Compound & Case & Theory & Remark & Result \\
\hline
m-HfO$_{2}$ & Hf-site Ca adjacent to O-site C, charge +2, on the O site with 3 Hf at 2.04 to 2.14 Å, atom: O with 1 C at 1.30 Å, 1 Ca at 2.35 Å and 2 Hf at 2.40 to 2.72 Å, 1.3 Å from the defect & HSE06 ΔSCF on r²SCAN geometries & such values missed their lab check & O 1s core-level shift relative to the same site in the perfect crystal 2.93 eV; O 1s core-level binding energy shift relative to the average over O sites in the perfect crystal 2.67 eV \\
amorphous oxide of Ga and Zn in the atomic ratio 2:1 & O atom (bonded to 2 Ga and 1 Zn; 3.89 Å from the defect) at an O vacancy with one H 3.6 Å away (charge -1; as H on metal; the missing O was bonded to 2 Ga and 1 Zn; the metals nearest to the vacant site are Ga at 1.5 Å, Ga at 1.6 Å, Zn at 2.1 Å, Ga at 3.2 Å and Ga at 3.2 Å) & HSE06 on r²SCAN geometries & such values missed their lab check; a learned potential made the glass; metals trap two of the electrons; includes a lasting rearrangement of the glass & oxygen-17 quadrupolar coupling C_Q 6.29 MHz \\
uncovered (111) face of copper & band of the antisymmetric N-C stretch of CH3 bonded to N (mixed with the rock of CH3 bonded to N; the higher in wavenumber of 2 such; one mode per cell) at the reacting site after the step SiMe3(NMe2) → SiMe3* + NMe2*, in-plane cell area of 0.9 nm² & r²SCAN+rVV10 & not checked against measurements; the product may have lower forms & IR band intensity per simulation cell (electric field along the surface normal) 0.0 km/mol \\
amorphous In-Zn oxide (In:Zn = 2:1) & O atom (neighbours Zn at 2.02 Å (which has 4 O), In at 2.20 Å (6 O), In at 2.20 Å (5 O), In at 2.34 Å (6 O)), defect-free, quenched sample 6, 1 eV broadening, energy scale calibrated to ZnO's measured peak & r²SCAN with half a core hole & such values missed their lab check; a learned potential made the glass & oxygen K-edge XAS onset (0.25 Mb cross-section threshold) 531.10 eV; spectral centroid E$_{c}$ of the oxygen K-edge absorption in the range 528 to 548 eV 538.19 eV; O K-edge XAS peak position (1st of 3 peaks) 533.8 eV; energy of the 2nd of 3 peaks in the O K-edge XANES 536.6 eV; O K-edge XANES peak position (peak 3 of 3) 538.8 eV \\
amorphous InGaZnO$_{4}$ (a-InGaZnO$_{4}$) & O atom (bonded to 1 In and 3 Zn; 3.87 Å from the defect) at an O vacancy (charge +2; the missing O was bonded to 3 In; nearest metals In at 2.1 Å, In at 2.2 Å, In at 2.4 Å, Ga at 3.2 Å and In at 3.3 Å) & HSE06 on r²SCAN geometries & such values missed their lab check; a learned potential made the glass & oxygen-17 quadrupolar coupling C_Q -2.65 MHz \\
AlH2(EtCp) adsorbed on Al-terminated Ni2Al3(10-11) & - & optB88-vdW//rev-vdW-DF2 & the same calculation in rev-vdW-DF2 missed its lab check on binding energies; an adsorbate's ring lies on the surface, and has nearly left its metal & harmonic Gibbs free energy of adsorption at 10 Pa and 200 °C -0.90 eV; harmonic Gibbs free energy of adsorption at 10 Pa and 300 °C -0.56 eV; harmonic Gibbs free energy of adsorption at 10 Pa and 400 °C -0.22 eV \\
otherwise H-covered Si(001)-2×1 & reaction AsCl3(g) → AsCl2* + Cl* (dissociative adsorption) at neighbouring atoms of two dimers in one row (bare Si and bare Si), 2.36 nm² cell & r²SCAN+rVV10 & - & length of the newly formed As-Si bond in the product 2.43 Å; length of the newly formed Cl-Si bond in the product 2.09 Å \\
bare AlN(10-10) surface & surface Al atom (bonded to 3 N, and to N of the adsorbate; level with the adsorbate-free surface's top heavy atom) beside intact adsorbed Hf(NMe2)4, at a coverage of 0.59/nm² & r²SCAN+rVV10 & partly dissociated, with a bond stretched by over 18% & minimum Al–N bond length 1.87 Å; d$_{max}$(Al–N) 1.90 Å; bond length between surface Al and adsorbate N 1.93 Å \\